Simulation summary

[r2SCAN-D4//ωB97X-D3(BJ)] gas-phase reaction CoCp(CO)2 + SiH(OSiH3)3 → CoH(CO)2 + Si(OSiH3)3(cyclo[CHCHCHCHCH]), second reactant: a molecular model of a hydride; surface modeled: silica (remark: not checked against measurements; the saddle lies below the separated products): activation enthalpy at 298 K (from separated reactants, triplet path) = 168.9 kJ/mol
[RPBE on r2SCAN geometries] cubic TaC (Fm-3m), Bi on the C site (remark: not checked against measurements; may not be converged with the cell's size): solution energy (against bulk Bi and diamond) = 10.30 eV
[r2SCAN on r2SCAN+rVV10 geometries] 2H-stacked WS2 (P63/mmc) in which tellurium substitutes for 1% of the sulfur atoms (impurity density 3.7×10²⁰ cm⁻³), bulk layered material, ordered neutral dopants, lattice constants fixed at pristine r2SCAN+rVV10 values, SOC neglected (remark: not checked against measurements): dopant scattering potential for electrons (rms matrix element times cell volume, between states 0.79 Å⁻¹ apart and 0.02 eV from the band edge) = 2 eV Å³
[DFT-PBEsol] low-cristobalite SiO2(101) (single-silanol coverage: 4.9 nm⁻²), band of the O-H stretch of hydrogen-bonded OH bonded to Si (one mode per cell) at the reacting site after the step O-HfCl(OH)2* + H2O → O-Hf(OH)3* + HCl (earlier: HfCl4 binds at O-H and loses Cl as HCl, then H2O replaces the grafted group's Cl with OH, releasing HCl (twice)), cell covering 1.6 square nanometres (remark: not checked against measurements; the product may have lower forms): infrared intensity (per cell, field normal to the surface) = 240 km/mol
[DFT-PBEsol] clean (110) surface of molybdenum, band of the in-plane vibration of H bonded to three Mo (mixed with the up-and-down vibration of H bonded to three Mo; the 3rd highest in wavenumber of 3 such; 2 modes per cell) at the reacting site before the step SiH2* → SiH* + H* (earlier: SiH4 dissociates at its bond to H, then the fragment gives H to the face), cell covering 1.1 square nanometres (remark: such values missed their lab check in r2SCAN+rVV10): harmonic wavenumber (intensity-weighted mean) = 796 cm-1
[DFT (r2SCAN)] β-Ga2O3 (C2/m), N on O's site next to S on O's site, charge -1, on the O site with 4 Ga at 1.87 to 2.07 Å and the O site with 3 Ga at 1.84 to 1.94 Å, atom: S with 3 Ga at 2.16 to 2.31 Å, part of the defect: Bader charge of S (ground state) = -1.00 e
[r2SCAN ΔSCF] m-HfO2, Co interstitial, charge -1, atom: Hf with 7 O at 2.04 to 2.35 Å and 1 Co at 2.57 Å, 2.6 Å from the defect (remark: such values missed their lab check, which had only other elements; the frozen core may make Hf's shifts 10 to 20% too large): initial-state part of the Hf 4f shift (relative to the perfect crystal) = -0.62 eV
[r2SCAN+rVV10] GaN:Mg,Sn (8.33 and 8.33 cat%, respectively), layered hexagonal structure with the layers fixed flat, 0 GPa, Ga40Mg4Sn4N48 quasirandom supercell, single configuration: mean Bader charge of Ga = 1.70 e, mean Bader charge of Mg = 1.71 e, mean Bader charge of Sn = 2.16 e, mean Bader charge of N = -1.74 e
[optB88-vdW//rev-vdW-DF2] the reaction SiH3CH3* → SiH2CH3* + H* on Si-terminated IrSi(011) (axes b < a < c) precovered with 5.1 F per nm², 1.57 nm² cell (remark: not checked against measurements; it may split as it lands): reaction energy (each species adsorbed separately) = -1.39 eV
[HSE06-D3(BJ)//r2SCAN+rVV10] Si(100)-(2×1) surface with every surface dimer terminated by one Cl per atom, etch step Cl(g) → Cl (on its neighbour Si), with the surface's Si-Si parted (the first reaction of Cl• near the C-Si back bond of (*Si)2CCl2; once the site has reacted with 1 Cl2; C in place of the reacting Si atom), simulation cell with a 1.18 nm² cross-section parallel to the surface (remark: this method missed its lab check on barriers; a lower path may exist; another bond may react more easily; includes the strain of a crowded layer; its electronic state is in doubt; semilocal DFT tends to lower or remove radicals' barriers; the etchant has already bound at the start; the path was followed in a higher electronic state; the saddle covers only part of the step; the saddle may be that of another motion): reverse barrier = 1.45 eV
[r2SCAN on r2SCAN+rVV10 geometries] amorphous SiO2 with one OH group per six Si atoms (Si36O75H6 model), reaction Si-O + CH3OH → Si-OCH3 + H-O of one molecule with one Si-O bond, one representative site, d(Si–O) = 1.64 Å, ∠Si–O–Si = 132°, attacked Si bound to 4 O, leaving O to 2 Si (remark: barely checked against measurements; the glass is a bond-switching model; probably about 0.2 eV too low, to judge by coupled cluster on molecules; leaves out any barrier to the bond's final parting; includes a lasting rearrangement of the glass): transition-state energy (relative to the free gas and the empty glass) = 1.94 eV
[harmonic transition-state theory on rev-vdW-DF2] reaction Ru(cyclo[CH2CHCHCHCHCH])* → Ru* + cyclo[CH2CHCHCHCHCH]* on Ru/Si-terminated CsCl-type RuSi(110) precovered with 14.4 Si per nm², 0.97 nm² of surface per periodic cell (remark: this method missed its lab check on clean surfaces' barriers; only an estimate, as no saddle converged): log10 of the forward rate constant in s⁻¹ (200 °C) = -10.9, log10 of the forward rate constant in s⁻¹ (300 °C) = -6.5, log10 of the forward rate constant in s⁻¹ (400 °C) = -3.4, log10 of the backward rate constant in s⁻¹ (300 °C, per site at unit coverages) = -5.7
[rev-vdW-DF2] AlH(CH3)_ad on the CoAl(110) facet terminated by both Al and Co and already bearing Cl adatoms at an areal density of 6.6 nm⁻², 0.91 nm² of surface per periodic cell (remark: this method missed its lab check on clean surfaces; a bond is so stretched that an adsorbate may be little more than its pieces; an adsorbed state may be short-lived): formation energy (against Al(s) and CH4(g)) = -1.32 eV, change in adsorption energy from the clean surface (positive if weaker) = 0.22 eV
[r2SCAN+rVV10] a shorted capacitor of tetragonal (P42/nmc) Hf0.5Zr0.5O2 (100) between O-ended IrO2(100) electrodes, 8 cation planes thick, ordered alloy, clamped to the polar phase's lattice, pseudocubic indices, fourfold axis in the plane along the polar phase's long axis, rutile IrO2 strained to fit the film, abrupt single-domain model, at the wider of its two interfaces (remark: not checked against measurements; an electrode reconstructed; the film reconstructed here): areal density of contacts from the film's Hf to the electrode's O = 5.0 per nm², shortest length of contacts from the film's Hf to the electrode's O = 2.11 Å, mean length of contacts from the film's Hf to the electrode's O = 2.21 Å, areal density of contacts from the film's Hf to the electrode's Ir = 7.6 per nm², shortest length of contacts from the film's Hf to the electrode's Ir = 2.80 Å, mean length of contacts from the film's Hf to the electrode's Ir = 3.35 Å
[r2SCAN on HSE06 geometries] monoclinic ZrO2 (P21/c), vanadium (V, which isn't a vacancy) on Zr's site, charge -1, spin 1, about C1 symmetry, nucleus: Zr with 7 O at 2.08 to 2.27 Å, 3.42 Å from the atom with the most spin (remark: hardly checked against measurements for such a metal; the isotropic part lacks core polarization; in a test radical the isotropic part was over 25% off the all-electron value): axial ⁹¹Zr hyperfine coupling b (A∥ = a + 2b) = -0.26 MHz
[rev-vdW-DF2 on r2SCAN+rVV10 geometries] Nb2O5 glass, reaction Nb-O + HF → Nb-F + H-O of one molecule with one Nb-O bond, one representative site, d(Nb–O) = 1.83 Å, ∠Nb–O–Nb = 136°, attacked Nb bound to 5 O, leaving O to 2 Nb (remark: not checked against measurements; a learned potential made the glass; the search is unsure in glasses with a metal): energy of the molecule beside the bond before it reacts (relative to the free gas and the empty glass) = -0.48 eV
[r2SCAN ΔSCF on HSE06 geometries] SiO2 on 4H-SiC(0001) and (000-1), O atom (bonded to 2 Si at 1.61 to 1.62 Å with an angle of 157°; 3.3 Å from the defect's centre; 2.2 Å into the amorphous SiO2 from the interface at the C face (000-1) of 4H-SiC) at a C dangling bond (backed by three Si) with added Cl (charge 0; 0.1 Å into the 4H-SiC from the interface at the C face (000-1) of 4H-SiC) in a stack (remark: atoms' shifts narrowly missed their lab check; one small model of the interface): core-level O 1s binding-energy shift (relative to the same atom without the defect) = -0.28 eV
[PBEsol on HSE06 geometries] MgO, Hg on the Mg site, charge -1, spin 1/2, about Oh symmetry, nucleus: O with 6 Mg at 2.08 to 2.13 Å, 4.74 Å from the atom with the most spin, mean of 24 alike: isotropic ¹⁷O hyperfine coupling a = -7.89 MHz, axial ¹⁷O hyperfine coupling b (A∥ = a + 2b) = -0.19 MHz, quadrupole coupling eQVzz/h of ¹⁷O = 0.47 MHz, net spin on the atom (in its Voronoi cell) = 0.002 electrons
[r2SCAN+rVV10] W_n (n = 5) on bare rutile-phase TiO2(110), lowest-energy structure found, unreacted with the surface (remark: this method missed its lab check; the program warned about an electronic state; depends on the slab's thickness): energy per atom relative to the bulk metal = 2.52 eV, binding energy per atom against free atoms (positive if bound) = 5.83 eV
[DFT (r2SCAN)] c-BN, complex formed by C on the B site and O on the N site, charge -1, Cs symmetry, atom: the defect's O, with 3 B as neighbours: single-atom (Einstein) wavenumber (stiffest axis, with all other atoms held) = 821 cm-1, single-atom (Einstein) wavenumber (middle axis, with all other atoms held) = 812 cm-1, single-atom (Einstein) wavenumber (softest axis, with all other atoms held) = 516 cm-1
[PBEsol (partly with r2SCAN force constants) + T-matrix and Boltzmann transport] rhombohedral GaInZnO4 (R3m), Pb on the In site, orientationally averaged, ordered configuration, 1×10²⁰ cm⁻³ defects in the +1 charge state, without scattering by free carriers (remark: the same calculation in r2SCAN missed its lab check on dopants that give free carriers; the real, disordered material conducts heat much less well): lattice thermal conductivity at 300 K (with only the defect's mass change) = 20.1 W/(m K)
[DFT (r2SCAN)] amorphous multicomponent oxide with In, Ga and Zn cations in a mole ratio of 5:1:3, O atom (bonded to 1 In and 3 Zn; 3.05 Å from the defect) at an O vacancy holding one H (charge -1; as H on metal; the missing O was bonded to 2 In, 1 Ga and 1 Zn; nearest metals Ga at 1.8 Å, In at 2.1 Å, In at 2.2 Å, Zn at 2.2 Å and In at 3.5 Å) (remark: not checked against measurements; a learned potential made the glass; it may ionize in a larger cell; metals trap two of the electrons, and in HSE06 such forms are almost never as stable as charge +1; without the cell's charged background, about 0.2 eV higher per unit of positive charge; with the core hole its sign may differ): initial-state O 1s binding-energy shift (relative to its element's mean in the defect-free film) = -0.15 eV, initial-state O 1s binding-energy shift (relative to the same atom without the defect) = 0.12 eV
[DD-r2SCAN] HfSiO4 (I41/amd), F on O's site, net spin 0 μB at charge +1 and 1 μB at charge 0 (remark: one charge is never the lowest (negative U); such values missed their lab check): relaxation energy (charge +1, from the geometry of charge 0) = 3.45 eV, relaxation energy (charge 0, from the geometry of charge +1) = 1.22 eV
[DFT (r2SCAN)] beryllium-doped 4H-SiC (P6_3mc) with [Be_Si] = 7.6×10²⁰ cm⁻³ (1.56% of that sublattice), periodic neutral dopants, site beside 4 C (hexagonal), r2SCAN lattice of the undoped material, dopant site symmetry 3m (remark: not checked against measurements; another form is close in energy, and other methods may prefer it): mean linear lattice strain if the cell were freed = -0.022 %, lattice strain along c if the cell were freed = 0.058 %, lattice strain perpendicular to c if the cell were freed = -0.062 %, linear lattice strain per dopant density = -0.29 Å³, calculated change in the band gap from the dopants' lattice strain alone = -0.006 eV
[DD-RSH-CAM] tetragonal TiPbO3 (P4mm), P on the O site, 2c site, 2-fold coordinated by titanium, average site–Ti distance 1.97 Å (remark: this method missed its lab check): transition level above valence band (+5/-1) = 2.09 eV, transition level below conduction band (+5/-1) = 1.77 eV
[rev-vdW-DF2] reaction Hf(CH3O)(MeCp)2(CH3)* → Hf(CH3O)(MeCp)2* + CH3* on Hf/N-terminated HfN(100) (remark: DFT didn't follow the whole path): Hf-C distance in the transition state (breaking bond) = 4.08 Å, magnitude of the transition state's imaginary frequency (rigid slab) = 178 cm-1, net Bader charge on the adsorbate in the transition state = -0.97 e, zero-point correction to the forward barrier = 0.02 eV
[DLPNO-CCSD(T)/CBS//B3LYP-D4 plus ωB97M-V/SMD solvation] the aqueous cleavage of the Si-O bond of Si(OSiH3)F2-OSiH3 (a cluster model of SiO2) by water, 2 further explicit waters, in pure water, associative path (remark: this method missed its lab check; in ωB97M-V/SMD it lies below a neighboring minimum, so is no barrier from that side): Gibbs energy of the third transition state relative to the separated reactants (H transfer, 25 °C) = 60.1 kJ/mol, Gibbs energy of the fourth transition state relative to the separated reactants (Si-O breaks, 25 °C) = 55.3 kJ/mol
[r2SCAN with semicore states] amorphous Ga-Zn oxide (Ga:Zn = 1:1), O atom (bonded to 3 Ga at 1.84 to 1.89 Å), defect-free, quenched sample 6 (remark: such values missed their lab check; a learned potential made the glass): quadrupole coupling C_Q of ¹⁷O = 5.92 MHz
[HSE06 at r2SCAN's lattice] wurtzite AlN (P63mc), Hf on Al's site next to interstitial H, charge -1, C1 symmetry, local vibrational mode: the 2nd highest of 3: harmonic wavenumber = 1492 cm-1
[optB86b-vdW] a bilayer of WSiGeN4 (N-Ge-N-W-N-Si-N from the bottom) on WSiGeN4 (N-Si-N-W-N-Ge-N from the bottom) sliding from AbBcBbA BcCaCcB to AbBcBbA CaAbAaC stacking, sites lettered from the bottom, anions in capitals (remark: not checked against measurements): lattice constant (fixed at the lone layer's) = 2.957 Å, change in the electrostatic potential step (vacuum above minus below) = -170.4 mV, switchable 2D polarization (half the magnitude of the change in the vertical dipole per area) = 0.754 pC/m, peak interlayer shear stress = 503 MPa, 2D elastic constant C11 of one layer = 508.2 N/m, 2D elastic constant C12 of one layer = 147.5 N/m
[G0W0@r2SCAN + r2SCAN relaxation energies] cubic Zn3MgSe4 (P-43m), C on the Se site, ordered phase of the alloy (remark: the host's gap may be too narrow; not converged with the cell's size; not checked against measurements): transition level above valence band (-1/-2) = 2.14 eV
[r2SCAN ΔSCF] GaP, Ag on the Ga site, charge -2, atom: P with 3 Ga at 2.30 to 2.31 Å and 1 Ag at 2.43 Å, 2.4 Å from the defect (remark: such values missed their lab check, which had only other elements; one k-point can split like atoms by about 0.3 eV): core-level P 2p binding-energy shift (relative to the perfect crystal) = -1.14 eV, initial-state part of the P 2p shift (relative to the perfect crystal) = -1.17 eV, final-state (screening) part of the P 2p shift (relative to the perfect crystal) = 0.03 eV